Relaxed structures from a DFT study of P on Si's site at the C core of the 90° Shockley partial in SiC (F-43m)

They can include metastable forms and reference structures, such as a clean host or a free molecule. Learned potentials proposed many of the starting structures, and made any amorphous part.

The defect in the dipole's cell (C288PSi287, charge +1), relaxed in r2SCAN:
576
Lattice="15.0888 -15.1411 0.0158 16.9147 15.1411 -0.0209 0 0 12.3218" pbc="T T T"
C 8.444 -7.886 0.018
Si 15.61 -7.253 0.005
C 15.646 -5.363 0.005
C 20.93 -5.379 0.006
Si 22.702 -4.787 0.023
Si 6.601 -4.695 0.011
Si 17.433 -4.733 0.003
C 22.76 -2.896 0.026
C 27.844 -2.911 0.009
C 6.524 -2.804 0.006
C 17.54 -2.844 0.001
Si 2.873 -2.195 0.011
Si 14.034 -2.197 0.002
C 2.608 -0.308 0.034
C 14.295 -0.314 0.003
Si 0.807 0.323 0.004
Si 6.05 0.361 0.017
C 16.279 2.212 -0.002
C 27.27 2.156 0.006
Si 18.079 2.844 -0.006
Si 12.824 2.898 0
C 18.153 4.735 0
C 23.549 4.682 0.029
C 12.867 4.765 0.005
Si 25.351 5.329 0.004
Si 14.629 5.377 0.002
Si 19.948 5.356 0.004
C 9.34 7.242 -0.003
C 14.636 7.256 0.005
C 19.966 7.254 0.002
Si 11.103 7.849 0.02
Si 16.4 7.888 0
Si 21.755 7.889 0.006
C 11.081 9.715 0.048
C 16.361 9.778 -0.004
C 21.73 9.79 -0.004
Si 12.826 10.352 0.005
Si 18.127 10.409 -0.007
C 18.027 12.3 -0.014
Si 10.914 0.5 0.138
Si 23.538 2.76 0.063
Si 24.53 -2.324 0.176
C 25.08 -0.489 0.634
Si 8.813 0.504 1.166
C 9.41 -2.733 1.448
C 26.637 -0.49 1.352
C 13.055 -12.933 1.542
Si 14.823 -12.291 1.548
C 14.738 -10.406 1.548
C 20.031 -10.367 1.53
Si 11.133 -9.804 1.549
Si 16.509 -9.769 1.547
C 11.13 -7.891 1.547
C 16.492 -7.884 1.545
C 21.776 -7.882 1.538
Si 12.931 -7.254 1.547
Si 18.263 -7.25 1.544
C 12.967 -5.354 1.547
C 18.293 -5.369 1.543
C 7.55 -5.299 1.547
Si 20.067 -4.754 1.546
Si 9.368 -4.661 1.508
Si 14.773 -4.729 1.546
C 20.152 -2.868 1.54
C 14.88 -2.837 1.548
Si 11.339 -2.151 1.526
Si 16.697 -2.204 1.539
C 22.176 -0.381 1.488
C 16.938 -0.317 1.526
Si 18.761 0.312 1.498
Si 30.169 0.324 1.493
C 3.26 2.229 1.533
C 13.648 2.22 1.541
C 18.961 2.2 1.528
C 8.448 2.318 1.466
Si 26.257 2.72 1.536
Si 15.425 2.85 1.54
Si 20.792 2.807 1.533
Si 4.984 2.904 1.516
Si 10.2 2.945 1.524
C 15.495 4.737 1.542
C 20.846 4.711 1.543
C 26.248 4.652 1.545
C 10.219 4.795 1.538
Si 6.697 5.401 1.507
Si 11.989 5.379 1.544
Si 17.274 5.368 1.541
C 17.29 7.26 1.541
C 22.667 7.253 1.549
Si 13.747 7.869 1.546
Si 19.07 7.891 1.54
C 13.713 9.749 1.548
C 19.039 9.788 1.535
Si 15.462 10.393 1.537
Si 20.82 10.431 1.535
C 15.366 12.287 1.525
Si 17.109 12.93 1.524
C 16.872 14.822 1.526
Si 23.546 -7.296 1.55
Si 7.544 -7.231 1.559
C 23.543 -5.445 1.56
Si 25.291 -4.844 1.626
C 3.822 -2.813 1.555
Si 26.972 -2.352 1.562
Si 21.924 -2.273 1.554
Si 5.61 -2.144 1.568
C 5.333 -0.257 1.613
C 11.757 -0.3 1.589
Si 3.48 0.344 1.564
Si 13.501 0.328 1.559
Si 22.651 5.332 1.566
C 11.988 7.243 1.557
C 25.268 -2.995 1.72
C 24.382 2.107 1.658
Si 23.912 0.236 1.877
C 9.091 -0.277 2.893
Si 8.602 -2.104 3.021
C 29.223 -0.316 3.004
Si 21.339 0.269 3.019
P 27.41 0.264 2.981
Si 7.578 2.947 3.014
C 7.579 4.801 3.042
C 15.715 -12.925 3.088
Si 17.468 -12.284 3.092
C 12.045 -10.434 3.088
C 17.395 -10.402 3.086
Si 13.837 -9.783 3.087
Si 19.151 -9.76 3.081
C 8.443 -7.889 3.096
C 13.821 -7.891 3.086
C 19.132 -7.888 3.083
Si 15.609 -7.257 3.085
Si 20.896 -7.275 3.08
Si 10.237 -7.231 3.083
C 15.646 -5.367 3.084
C 20.904 -5.416 3.085
C 10.257 -5.305 3.07
Si 22.668 -4.848 3.092
Si 12.082 -4.704 3.086
Si 17.432 -4.735 3.083
Si 6.652 -4.637 3.093
C 22.677 -3.02 3.09
C 27.849 -2.914 3.104
C 12.165 -2.806 3.096
C 17.536 -2.848 3.08
C 6.645 -2.67 3.091
Si 2.867 -2.198 3.088
Si 14.025 -2.191 3.09
Si 19.325 -2.224 3.077
C 2.618 -0.306 3.087
C 14.297 -0.308 3.111
C 19.549 -0.335 3.056
Si 0.823 0.327 3.069
Si 10.864 0.346 3.091
Si 16.105 0.324 3.086
C 27.254 2.102 3.059
C 11.015 2.237 3.06
C 16.286 2.212 3.078
C 21.659 2.158 3.096
C 5.822 2.351 3.068
Si 18.086 2.842 3.073
Si 29.057 2.818 3.058
Si 12.789 2.853 3.076
C 12.846 4.735 3.084
C 18.159 4.736 3.078
C 23.545 4.683 3.128
Si 25.349 5.327 3.086
Si 9.342 5.397 3.074
Si 14.618 5.361 3.082
Si 19.955 5.359 3.082
C 14.628 7.245 3.085
C 9.338 7.252 3.083
C 19.976 7.265 3.08
Si 11.106 7.842 3.103
Si 16.395 7.881 3.081
Si 21.77 7.906 3.085
C 11.09 9.697 3.131
C 16.358 9.772 3.076
C 21.762 9.829 3.075
Si 12.827 10.342 3.096
Si 18.124 10.406 3.073
C 18.023 12.297 3.064
Si 14.458 12.901 3.055
Si 6.013 0.501 3.215
Si 23.525 2.765 3.183
Si 24.354 -2.351 3.267
C 23.845 -0.514 3.728
Si 8.106 0.509 4.251
C 22.306 -0.502 4.405
C 26.749 -0.364 4.502
C 8.437 2.32 4.549
C 13.04 -12.936 4.623
Si 14.817 -12.296 4.628
C 14.734 -10.409 4.628
C 20.029 -10.364 4.63
Si 11.151 -9.781 4.63
Si 16.507 -9.772 4.627
C 11.14 -7.877 4.622
C 16.489 -7.887 4.626
C 21.778 -7.88 4.621
Si 18.26 -7.255 4.623
Si 23.547 -7.285 4.638
Si 7.543 -7.232 4.636
Si 12.936 -7.248 4.625
C 12.972 -5.354 4.621
C 18.288 -5.376 4.624
C 23.545 -5.428 4.645
C 7.55 -5.303 4.632
Si 20.06 -4.768 4.623
Si 9.365 -4.663 4.622
Si 14.776 -4.73 4.624
C 20.136 -2.892 4.621
C 3.805 -2.831 4.622
C 14.887 -2.841 4.624
C 9.402 -2.736 4.619
Si 21.905 -2.33 4.612
Si 26.964 -2.296 4.627
Si 16.699 -2.204 4.621
Si 5.575 -2.145 4.628
C 16.941 -0.318 4.621
Si 3.418 0.336 4.645
Si 13.437 0.339 4.647
Si 18.743 0.315 4.603
Si 30.153 0.322 4.585
C 3.253 2.229 4.621
C 13.636 2.221 4.621
C 18.95 2.205 4.617
Si 15.422 2.846 4.617
Si 20.773 2.821 4.621
Si 4.98 2.91 4.62
Si 10.194 2.9 4.598
C 15.493 4.735 4.621
C 20.839 4.721 4.627
C 26.284 4.699 4.615
C 10.215 4.766 4.609
Si 22.644 5.344 4.649
Si 6.699 5.4 4.593
Si 11.983 5.368 4.626
Si 17.273 5.365 4.619
C 11.986 7.235 4.639
C 17.288 7.257 4.62
C 22.664 7.259 4.63
Si 13.747 7.862 4.628
Si 19.069 7.886 4.62
C 13.716 9.739 4.629
C 19.035 9.781 4.613
Si 15.462 10.393 4.615
Si 20.815 10.422 4.613
C 15.365 12.293 4.599
Si 17.11 12.931 4.599
C 16.876 14.825 4.576
Si 25.3 -4.83 4.684
C 25.28 -2.971 4.739
Si 11.296 -2.154 4.651
C 5.161 -0.283 4.681
C 11.576 -0.27 4.694
C 24.554 2.144 4.739
Si 26.329 2.802 4.654
Si 24.971 0.272 4.946
C 7.824 -0.285 5.961
Si 8.319 -2.138 6.093
C 19.637 -0.337 6.103
C 29.358 -0.338 6.125
Si 21.512 0.26 6.051
Si 27.578 0.276 6.087
C 21.691 2.158 6.138
C 5.873 2.256 6.144
Si 7.588 2.933 6.102
C 7.578 4.79 6.128
Si 9.344 5.386 6.148
C 18.027 12.3 6.144
Si 14.472 12.906 6.145
C 15.708 -12.927 6.169
Si 17.461 -12.284 6.172
C 12.055 -10.413 6.171
C 17.394 -10.398 6.168
Si 13.84 -9.775 6.171
Si 19.149 -9.743 6.163
C 8.444 -7.886 6.175
C 13.824 -7.883 6.167
C 19.137 -7.869 6.163
Si 15.61 -7.253 6.167
Si 20.907 -7.255 6.162
Si 10.242 -7.24 6.164
C 15.646 -5.363 6.166
C 20.928 -5.381 6.167
C 10.272 -5.33 6.15
Si 22.699 -4.788 6.184
Si 6.601 -4.695 6.171
Si 12.091 -4.715 6.162
Si 17.433 -4.734 6.164
C 22.755 -2.9 6.184
C 27.846 -2.914 6.166
C 6.524 -2.804 6.166
C 12.196 -2.824 6.161
C 17.54 -2.844 6.162
Si 2.874 -2.195 6.17
Si 14.035 -2.197 6.163
Si 19.337 -2.221 6.154
C 2.609 -0.308 6.19
C 14.295 -0.314 6.164
Si 0.808 0.323 6.164
Si 16.094 0.323 6.152
Si 6.05 0.361 6.177
C 16.279 2.212 6.159
C 27.271 2.157 6.165
C 11.071 2.346 6.153
Si 18.079 2.843 6.155
Si 23.537 2.761 6.23
Si 29.048 2.838 6.157
Si 12.824 2.898 6.161
C 18.153 4.734 6.162
C 23.549 4.682 6.189
C 12.867 4.764 6.167
Si 25.35 5.33 6.166
Si 14.629 5.376 6.164
Si 19.948 5.356 6.166
C 9.34 7.242 6.158
C 14.636 7.255 6.167
C 19.966 7.254 6.163
Si 11.103 7.849 6.181
Si 16.4 7.887 6.16
Si 21.755 7.889 6.167
C 11.081 9.716 6.209
C 16.362 9.777 6.156
C 21.73 9.79 6.157
Si 12.827 10.35 6.166
Si 18.127 10.409 6.153
Si 24.522 -2.325 6.33
Si 10.914 0.5 6.299
C 25.066 -0.497 6.747
Si 8.813 0.504 7.327
C 26.596 -0.495 7.46
C 9.41 -2.733 7.609
C 8.448 2.318 7.626
C 13.052 -12.934 7.706
Si 14.817 -12.292 7.711
C 14.739 -10.405 7.709
C 20.031 -10.367 7.691
Si 11.132 -9.8 7.713
Si 16.508 -9.77 7.708
C 11.131 -7.886 7.707
C 16.492 -7.884 7.706
C 21.776 -7.882 7.699
Si 12.932 -7.251 7.709
Si 18.263 -7.25 7.705
Si 23.546 -7.295 7.711
Si 7.545 -7.231 7.719
C 12.967 -5.352 7.708
C 18.294 -5.369 7.704
C 23.543 -5.445 7.72
C 7.55 -5.299 7.707
Si 20.068 -4.754 7.707
Si 9.368 -4.661 7.668
Si 14.773 -4.728 7.707
C 20.152 -2.869 7.701
C 3.822 -2.813 7.715
C 14.881 -2.836 7.709
Si 21.925 -2.273 7.715
Si 26.965 -2.332 7.714
Si 11.339 -2.151 7.687
Si 16.698 -2.203 7.701
Si 5.609 -2.144 7.728
C 22.179 -0.382 7.651
C 11.757 -0.3 7.75
C 16.938 -0.317 7.687
Si 3.479 0.343 7.723
Si 13.501 0.328 7.72
Si 18.762 0.312 7.66
Si 30.177 0.315 7.674
C 3.26 2.228 7.693
C 13.648 2.22 7.702
C 18.961 2.2 7.689
Si 26.266 2.731 7.717
Si 15.425 2.85 7.702
Si 20.793 2.807 7.695
Si 4.983 2.904 7.677
Si 10.2 2.946 7.685
C 15.495 4.737 7.704
C 20.847 4.711 7.704
C 26.245 4.665 7.699
C 10.219 4.795 7.699
Si 22.652 5.331 7.729
Si 6.697 5.401 7.668
Si 11.988 5.38 7.706
Si 17.274 5.369 7.702
C 11.988 7.244 7.718
C 17.29 7.261 7.702
C 22.667 7.253 7.71
Si 13.747 7.871 7.708
Si 19.07 7.892 7.701
C 13.713 9.752 7.709
C 19.039 9.789 7.696
Si 15.462 10.394 7.697
Si 20.82 10.431 7.696
C 15.369 12.282 7.684
Si 17.11 12.93 7.684
C 16.884 14.822 7.678
Si 25.29 -4.838 7.787
C 5.333 -0.258 7.773
C 24.386 2.107 7.816
C 25.263 -2.99 7.875
Si 23.925 0.234 8.024
C 9.091 -0.277 9.054
Si 27.408 0.267 9.126
C 15.714 -12.926 9.249
C 12.051 -10.421 9.249
C 17.395 -10.402 9.247
Si 13.837 -9.779 9.248
Si 19.151 -9.76 9.242
C 13.825 -7.886 9.247
C 19.132 -7.888 9.244
Si 15.61 -7.255 9.246
Si 20.896 -7.274 9.241
Si 10.237 -7.229 9.244
C 15.647 -5.366 9.245
C 20.905 -5.416 9.246
C 10.258 -5.303 9.231
Si 12.082 -4.703 9.248
Si 17.433 -4.734 9.244
C 17.538 -2.847 9.241
Si 2.867 -2.198 9.249
Si 19.327 -2.223 9.239
Si 8.602 -2.104 9.182
C 2.621 -0.307 9.247
C 19.551 -0.334 9.217
C 29.278 -0.335 9.17
Si 0.825 0.324 9.23
Si 16.105 0.324 9.247
Si 21.343 0.27 9.18
C 11.015 2.237 9.221
C 16.286 2.212 9.239
C 27.245 2.163 9.225
C 5.821 2.351 9.229
Si 18.086 2.842 9.234
Si 29.034 2.824 9.22
Si 7.578 2.947 9.175
Si 12.789 2.854 9.237
C 12.846 4.736 9.244
C 18.159 4.736 9.239
C 7.579 4.801 9.203
Si 25.351 5.33 9.247
Si 9.342 5.398 9.234
Si 14.617 5.362 9.243
Si 19.955 5.36 9.243
C 14.628 7.246 9.246
C 9.338 7.253 9.244
C 19.976 7.266 9.241
Si 16.395 7.882 9.242
Si 21.771 7.906 9.246
C 16.358 9.772 9.237
C 21.761 9.83 9.236
Si 18.124 10.407 9.234
C 18.024 12.297 9.224
Si 14.466 12.916 9.216
Si 17.466 -12.285 9.253
C 8.443 -7.885 9.257
Si 22.669 -4.847 9.254
Si 6.652 -4.638 9.254
C 22.678 -3.019 9.252
C 27.848 -2.901 9.262
C 12.165 -2.805 9.257
C 6.645 -2.67 9.252
Si 14.025 -2.19 9.251
C 14.298 -0.307 9.272
Si 10.864 0.346 9.252
C 21.66 2.157 9.257
Si 23.53 2.759 9.346
C 23.547 4.681 9.289
Si 11.106 7.846 9.263
C 11.09 9.702 9.291
Si 12.826 10.357 9.255
Si 24.356 -2.349 9.432
Si 6.012 0.5 9.376
C 23.852 -0.514 9.9
Si 8.105 0.509 10.412
C 22.31 -0.5 10.565
C 26.738 -0.38 10.716
Si 30.159 0.313 10.724
C 8.437 2.32 10.71
C 16.888 14.825 10.743
C 13.038 -12.937 10.782
Si 14.811 -12.297 10.787
C 14.735 -10.409 10.789
C 20.029 -10.364 10.791
Si 11.151 -9.777 10.788
Si 16.506 -9.773 10.788
C 11.141 -7.873 10.783
C 16.489 -7.887 10.787
C 21.778 -7.88 10.782
Si 18.26 -7.254 10.783
Si 23.547 -7.285 10.799
Si 7.544 -7.233 10.798
Si 12.937 -7.246 10.785
C 12.973 -5.352 10.783
C 18.289 -5.375 10.785
C 23.545 -5.428 10.806
C 7.55 -5.303 10.794
Si 20.062 -4.767 10.784
Si 25.3 -4.828 10.846
Si 9.365 -4.663 10.784
Si 14.777 -4.729 10.785
C 20.139 -2.892 10.783
C 3.805 -2.831 10.784
C 14.887 -2.84 10.785
C 9.402 -2.735 10.78
Si 21.908 -2.327 10.773
Si 26.96 -2.275 10.791
Si 11.296 -2.154 10.812
Si 16.7 -2.204 10.782
Si 5.575 -2.145 10.789
C 5.16 -0.283 10.844
C 16.942 -0.318 10.782
Si 3.416 0.335 10.808
Si 13.437 0.34 10.808
Si 18.743 0.316 10.763
C 3.253 2.229 10.783
C 13.636 2.222 10.782
C 18.95 2.206 10.778
Si 15.422 2.847 10.778
Si 20.774 2.821 10.781
Si 26.338 2.811 10.795
Si 4.979 2.909 10.781
Si 10.194 2.9 10.759
C 15.493 4.735 10.782
C 20.84 4.721 10.788
C 26.281 4.711 10.783
C 10.215 4.767 10.77
Si 22.646 5.343 10.809
Si 6.699 5.4 10.754
Si 11.983 5.369 10.787
Si 17.273 5.365 10.78
C 11.986 7.237 10.799
C 17.288 7.257 10.781
C 22.664 7.259 10.791
Si 13.746 7.866 10.788
Si 19.069 7.887 10.781
C 13.715 9.745 10.789
C 19.035 9.781 10.774
Si 15.462 10.395 10.776
Si 20.814 10.422 10.774
C 15.368 12.287 10.762
Si 17.111 12.932 10.762
C 25.28 -2.972 10.904
C 11.576 -0.27 10.855
C 24.56 2.143 10.905
Si 24.995 0.267 11.121
C 7.824 -0.285 12.122
Si 21.512 0.261 12.208
Si 27.584 0.273 12.233
C 15.708 -12.927 12.331
Si 17.461 -12.284 12.332
C 12.055 -10.414 12.33
C 17.395 -10.397 12.329
Si 13.84 -9.775 12.329
Si 19.149 -9.742 12.323
C 13.824 -7.883 12.328
C 19.138 -7.869 12.324
Si 20.907 -7.255 12.323
Si 10.242 -7.24 12.325
C 10.272 -5.33 12.312
Si 12.091 -4.715 12.323
C 12.196 -2.824 12.322
Si 19.337 -2.221 12.314
Si 8.319 -2.138 12.254
C 19.637 -0.337 12.264
C 29.364 -0.337 12.28
Si 16.093 0.323 12.313
C 21.691 2.159 12.299
C 5.873 2.256 12.305
C 11.071 2.346 12.314
Si 29.048 2.838 12.311
Si 7.588 2.933 12.263
C 7.578 4.79 12.289
Si 9.344 5.385 12.309
Si 14.472 12.908 12.3
